{"compound": "pristine RuAl(110)", "system": "C atom (in CF; bonded to F, and to 2 Ru of the surface) of reacted CF2 (split into CF (on Ru) and F (on Al)), adsorbate coverage of 1.00 per nm²", "method": "r²SCAN ΔSCF on r²SCAN+rVV10 geometries", "remark": "its lab check passed, but had no case like this; other products may be lower", "core-level C 1s binding energy (from the Fermi level, calibrated to one measured line) [eV]": 285.46}
{"compound": "diamond cubic silicon", "system": "substitutional Al next to Cr in an interstitial position (Al_Si–Cr_i), charge 0, spin 5/2, about C3v symmetry, nucleus: Si with 4 Si at 2.36 Å, 4.53 Å from the atom with the most spin, mean of 3 alike", "method": "DD-PBE0 on HSE06 geometries", "remark": "the isotropic part lacks core polarization", "isotropic ²⁹Si hyperfine coupling a [MHz]": -3.34, "axial ²⁹Si hyperfine coupling b (A∥ = a + 2b) [MHz]": -0.18}
{"compound": "InGaZnO4 in a low-density amorphous state at 5.53 g/cm³", "system": "In atom (bonded to 6 O; 3.75 Å from the defect) at interstitial H (charge -1; as H on metal; nearest metals In at 1.8 Å, In at 2.3 Å, Ga at 3.2 Å, Zn at 3.5 Å and Ga at 3.5 Å)", "method": "HSE06 on r²SCAN geometries", "remark": "such values missed their lab check, which had only other elements; a learned potential made the glass; usually not the lowest form at this charge; the sign means little, as η is near 1", "quadrupole coupling C_Q of ¹¹⁵In [MHz]": 222}
{"compound": "Ti(C2H5)F3* decomposition to TiF3* + C2H5* on an Al-terminated γ-TiAl(110) slab", "method": "rev-vdW-DF2", "remark": "this method puts whole depositions too far uphill", "reaction energy (each species adsorbed separately) [eV]": 0.66}
{"compound": "Si0.5Ge0.5(100)-(2×1), with one F on each dimer atom", "system": "etch step (*Ge)2(*GeF)SiF + HF(g) → (*Ge)(*GeF)SiF2 + *GeH (HF breaking the Si-Ge back bond), at the Si that starts bonded to F at 1.59, Ge at 2.38, Ge at 2.38 and Ge at 2.46 Å, whose 2.38 Å bond breaks, 1.22 nm² cell", "method": "transition-state theory on HSE06-D3(BJ)//r²SCAN+rVV10", "remark": "r2SCAN+rVV10 missed its lab check on barriers; one random arrangement of the alloy", "log10 of the rate of crossing the barrier in s⁻¹ (from the gas at 1 Torr, per free site, 25 °C)": -16.5, "log10 of the rate of crossing the barrier in s⁻¹ (from the gas at 1 Torr, per free site, 250 °C)": -8.2, "log10 of the rate of crossing the barrier in s⁻¹ (from the gas at 1 Torr, per free site, 600 °C)": -3.7, "log10 of the rate constant of crossing the barrier in s⁻¹ (from the adsorbed state, 25 °C)": -14.0, "log10 of the rate constant of crossing the barrier in s⁻¹ (from the adsorbed state, 250 °C)": -2.6, "log10 of the rate constant of crossing the barrier in s⁻¹ (from the adsorbed state, 600 °C)": 3.5}
{"compound": "SiH3I on the Si-terminated (110) surface of Mo3Si", "method": "RPBE//rev-vdW-DF2", "remark": "the same calculation in rev-vdW-DF2 missed its lab check; some starts fell apart, so it may be short-lived", "adsorption energy (negative if bound) [eV]": -0.94, "formation energy (against SiH4(g), HI(g) and H2(g)) [eV]": -1.56}
{"compound": "Si in place of one Ta atom 4.2 Å below the Si-terminated TaSi2(10-12) surface", "method": "rev-vdW-DF2", "remark": "this method missed its lab check on pure metals", "substitution energy (Si taken from solid Si, Ta returned to solid Ta) [eV]": 3.92}
{"compound": "AlBr2I* on Al/Sc-terminated Al3Sc(111)", "method": "rev-vdW-DF2", "remark": "some starts fell apart, so it may be short-lived", "Al-I bond length within the adsorbate [Å]": 2.79}
{"compound": "4H-silicon carbide", "system": "Ba-on-C substitution (Ba_C), substitutional 2b site bonded to 4 Si, mean bond length at the site 1.88 Å, chemical-potential limit that minimises the formation energy, μ_Ba − μ_Ba(elemental) = -0.74 eV, μ_C − μ_C(elemental) = -0.28 eV", "method": "r²SCAN with HSE06 band edges", "remark": "not converged with the cell's size; not checked against measurements", "formation energy with Fermi level at valence band top (charge +2) [eV]": 9.58, "formation energy with Fermi level at valence band top (charge +1) [eV]": 11.53, "formation energy with Fermi level at valence band top (charge 0) [eV]": 13.64, "formation energy with Fermi level at valence band top (charge -1) [eV]": 16.09, "formation energy with Fermi level at valence band top (charge -2) [eV]": 18.82, "formation energy with Fermi level in mid gap [eV]": 12.72}
{"compound": "the reaction Ru(dmbd)(CO)3* + O* → Ru(dmbd)(CO)2* + CO2* on Ru(0001) precovered with 5.0 O per nm²", "system": "1.59 nm² cell, dmbd: 2,3-dimethylbutadiene", "method": "rev-vdW-DF2", "remark": "this method missed its lab check on clean surfaces' barriers; only an estimate, as no saddle converged", "activation barrier from the separately adsorbed reactants [eV]": 1.92}
{"compound": "trigonal yttrium oxyfluoride", "system": "Ti in an interstitial position (Ti_i)", "method": "DD-RSH-CAM", "remark": "a lower state may be missing; a further charge may be stable; this method missed its lab check", "highest stable charge [e]": 4, "lowest stable charge [e]": 0.00}
{"compound": "diamond-cubic germanium", "space_group": "No. 227", "system": "Cr in an interstitial position (Cr_i), ground-state configuration along the migration path", "method": "HSE06", "remark": "the same calculation in r2SCAN missed its lab check", "isotropic principal value of the elastic dipole (positive if it expands the crystal) (charge +1, Fermi level at the valence band top) [eV]": 6.1}
{"compound": "tungsten disilicide", "system": "step edge parallel to [1-11] between (110) terraces, C11b structure, unreconstructed, one layer high, from the vicinal (2 1 -1) surface with terraces 5.9 Å wide, second lowest-energy edge termination in PBEsol at midway chemical potentials, whose least coordinated atom is Si with 5 neighbours, with 1 more Si atom per period than the crystal and its terraces would have, for the Si atom with 7 neighbours within 3.13 Å", "method": "PBEsol", "outward displacement from the bulk site (normal to the vicinal surface) [Å]": -0.04, "mean change in its bond lengths from the bulk [%]": -0.2}
{"compound": "amorphous Al2O3 with 7.2 OH/nm²", "system": "MoO2Cl2 adsorbed on a full inhibitor layer of pyrrole (bound by pyrrole + OH* → C4H4N* + H2O; 2.7 per nm²), 10 Pa gas pressure, 1.11 nm² cell", "method": "transition-state theory on r²SCAN+rVV10", "remark": "not checked against measurements; one patch of a glass that a learned potential made; the slab has a lower form; with estimated vibrations", "log10 of the equilibrium fractional coverage by the intact molecule, ignoring reactions (400 °C)": -5.6}
{"compound": "amorphous In-Ga-Zn oxide (In:Ga:Zn = 4:1:1)", "system": "O atom (neighbours In at 2.09 Å (which has 5 O), In at 2.18 Å (5 O), In at 2.27 Å (5 O), In at 2.41 Å (5 O); 2.61 Å from the defect) at an O vacancy (charge 0; the missing O was bonded to 2 In and 1 Ga; nearest metals In at 1.6 Å, In at 1.8 Å, Ga at 2.8 Å, In at 3.2 Å and In at 3.9 Å), 1 eV broadening, energy scale calibrated to ZnO's measured peak", "method": "LAK with a full core hole on r²SCAN geometries", "remark": "not checked against measurements; a learned potential made the glass; includes a lasting rearrangement of the glass", "peak cross-section of the O K-edge absorption (1st of 4 peaks) [Mb]": 1.08, "peak cross-section of the O K-edge absorption (2nd of 4 peaks) [Mb]": 0.85, "peak cross-section of the O K-edge absorption (3rd of 4 peaks) [Mb]": 0.35, "peak cross-section of the O K-edge absorption (4th of 4 peaks) [Mb]": 0.45}
{"compound": "CO on fluorinated anatase-phase TiO2(101) with terminal and bridging F densities of 5.2 and 5.2 nm⁻²", "system": "adsorbed without dissociation, 0.86/nm²", "method": "r²SCAN+rVV10", "net Bader charge on the adsorbate [e]": 0.02, "vacuum level shift on adsorption [eV]": -0.06}
{"compound": "rhombohedral barium titanate", "system": "Al-on-Ti substitution (Al_Ti)", "method": "r²SCAN with HSE06 band edges + a polaron self-interaction correction", "remark": "a charge may not be stable; this method missed its lab check on levels", "zero phonon line (electron capture at charge 0) [eV]": 3.18, "relaxation energy (electron capture at charge 0) [eV]": 1.16, "mean phonon energy (electron capture at charge 0) [meV]": 52, "lower bound on the Huang Rhys factor (electron capture at charge 0)": 22.3, "classical barrier to nonradiative capture (electron capture at charge 0) [eV]": 0.87, "emission width at 300 K (electron capture at charge 0) [eV]": 0.66}
{"compound": "elementary step SiClOCH(CH3)2* + * → CH3CH(CH3)O* + SiCl* on Si-terminated TiSi2(111) in the C54 phase", "method": "rev-vdW-DF2", "remark": "this method missed its lab check", "activation barrier from the adsorbed reactant [eV]": 0.63}
{"compound": "MoO2Br on Si-terminated tetragonal MoSi2(112) with 12.1 preadsorbed O atoms per nm²", "system": "A = 1.24 nm²", "method": "optB88-vdW//rev-vdW-DF2", "remark": "the same calculation in rev-vdW-DF2 missed its lab check on clean surfaces; the surface itself rearranges; the layer has a lower arrangement that the search missed; may include a further rebuilding of the surface", "adsorption energy (negative if bound) [eV]": -2.79, "change in adsorption energy from the clean surface (positive if weaker) [eV]": 2.06}
{"compound": "gaseous Ti(OMe)3", "system": "name: trimethoxotitanium", "method": "r²SCAN-D4//ωB97X-D3(BJ)", "remark": "not checked against measurements; more diffuse functions might bind the anion more", "adiabatic electron affinity [eV]": -0.05, "anion vertical detachment energy [eV]": 0.03}
{"compound": "gas-phase dissociative ionization e⁻ + AsHPh → AsPh⁺ + H + 2 e⁻", "method": "ωB97M-V//ωB97X-D3(BJ)", "remark": "not checked against measurements", "thermochemical threshold energy at 0 K [eV]": 10.60}
{"compound": "orthorhombic platinum hexafluoride", "method": "rev-vdW-DF2", "remark": "open d shells are described poorly without a U; only collinear orders in a small cell were searched", "net magnetic moment per formula unit [μB]": 2, "largest atomic moment [μB]": 0.82}
{"compound": "gas-phase reaction HfCl4 + Si(OCH3)(OSiH3)3 → Hf(CH3O)Cl3 + SiCl(OSiH3)3", "system": "second reactant: a molecular model of a methoxy group; surface modeled: silica", "method": "transition-state theory with Eckart tunneling on PBE0-D3(BJ)//ωB97X-D3(BJ)", "remark": "not checked against measurements; another of the model's groups binds in the highest saddle, which may lie too low; overstated, as the saddle lies below the reactants", "log10 of the rate constant in cm³ molecule⁻¹ s⁻¹ (100 °C, high-pressure limit)": -19.2, "log10 of the rate constant in cm³ molecule⁻¹ s⁻¹ (200 °C, high-pressure limit)": -18.8, "log10 of the rate constant in cm³ molecule⁻¹ s⁻¹ (300 °C, high-pressure limit)": -18.5, "log10 of the rate constant in cm³ molecule⁻¹ s⁻¹ (400 °C, high-pressure limit)": -18.2}
{"compound": "dissociation of SiIOCH(CH2N(CH3)2)(CH3)* into SiOCH(CH2N(CH3)2)(CH3)* and I* on Si-terminated NiSi2(111)", "method": "RPBE//rev-vdW-DF2", "remark": "close to its periodic image, so may depend on the cell's size", "activation barrier from the adsorbed reactant [eV]": 0.01}
{"compound": "amorphous-phase ZrO2", "system": "one H2 molecule, diffusion bottleneck of a single cell, in an Zr4O4 ring, centered 1.66 Å from the closest atom of the guest-free glass, closest contact d(H–O) = 1.57 Å", "method": "r²SCAN+rVV10", "remark": "a learned potential made the glass; for the intact gas, which may also react with the glass", "length of the hop over the barrier [Å]": 5.3, "largest net move of an atom of the glass in the hop over the barrier [Å]": 0.3, "barrier of that single hop from its shallower side (at coarser settings) [eV]": 1.09, "barrier of that single hop from its deeper side (at coarser settings) [eV]": 1.51}
{"compound": "the aqueous conversion of [FeF4(H2O)2]⁻ (octahedral, sextet) to [FeF4(H2O)]⁻ (trigonal bipyramidal, sextet)", "system": "balanced by liquid water", "method": "PBE0-D3(BJ)/SMD//B3LYP-D4 with no outer waters", "remark": "not checked against measurements", "standard Gibbs energy change at 25 °C [kJ/mol]": -4.5}
{"compound": "amorphous HfO2 with 6.7 OH/nm²", "system": "reaction SiMe3(OMe) → SiMe3* + OMe* (with further changes of bonds; SiMe3(OMe) = methoxytrimethylsilane), supercell area of 1.19 nm²", "method": "optB88-vdW//r²SCAN+rVV10", "remark": "not checked against measurements; one patch of a glass that a learned potential made; other bonds change too", "reaction energy (from the separated reactants to the adsorbed products) [eV]": -1.50}
{"compound": "cubic dysprosium oxide", "system": "Mo-on-Dy substitution (Mo_Dy), site 8a, first coordination shell 6 × O, average site–O distance 2.28 Å", "method": "r²SCAN with HSE06 band edges", "zero phonon line (hole capture at charge +1) [eV]": 2.78, "relaxation energy (hole capture at charge +1) [eV]": 0.89, "mean phonon energy (hole capture at charge +1) [meV]": 70, "lower bound on the Huang Rhys factor (hole capture at charge +1)": 12.8, "classical barrier to nonradiative capture (hole capture at charge +1) [eV]": 1.00, "emission width at 300 K (hole capture at charge +1) [eV]": 0.63}
{"compound": "nickel monoaluminide", "space_group": "No. 221", "system": "Zn-on-Al substitution (Zn_Al)", "method": "r2SCAN", "Bader charge of Zn [e]": 0.15, "magnetic moment of Zn [μB]": 0.0, "relaxation volume [Å³]": -0.3, "shortest Zn-Ni distance [Å]": 2.50, "shortest Zn-Al distance [Å]": 2.85}
{"compound": "outward diffusion of B at the stepped Mo(321) surface", "system": "1.8 B atoms/nm², from its most stable site up to 2.15 Å deep to that on the surface", "method": "BEEF-vdW on rescaled rev-vdW-DF2 geometries", "remark": "not checked against measurements", "overall barrier (without zero-point energy) [eV]": 1.07}
{"compound": "gaseous ZnEt2(NCMe)", "system": "name: (acetonitrile)diethylzinc", "method": "r²SCAN-D4//ωB97X-D3(BJ)", "remark": "not checked against measurements", "vertical ionization energy [eV]": 7.44, "adiabatic ionization energy [eV]": 6.70}
{"compound": "the aqueous cleavage of the Sn-O bond of Sn(OH)3-OSn(OH)3 (a cluster model of SnO2) by HCl", "system": "3 further explicit waters, etchant at 1 mol/L, its parts already together, a path on which the metal first binds the new group", "method": "r²SCAN-D4/SMD//B3LYP-D4", "remark": "this method missed its lab check; includes the metal's uptake of water; the metal may hold too few waters; forms with a further bridge, which can be much lower, were left out", "Gibbs energy of the reactant complex relative to the separated reactants (25 °C) [kJ/mol]": -100.3, "Gibbs energy of the first transition state relative to the separated reactants (Sn-Cl forms and H transfer, 25 °C) [kJ/mol]": -77.7, "Gibbs energy of the intermediate relative to the separated reactants (with the bond whole and a new group other than water on the metal, 25 °C) [kJ/mol]": -137.4, "Gibbs energy of the second transition state relative to the separated reactants (Sn-O breaks, 25 °C) [kJ/mol]": -91.0, "Gibbs energy of the product complex relative to the separated reactants (25 °C) [kJ/mol]": -107.2}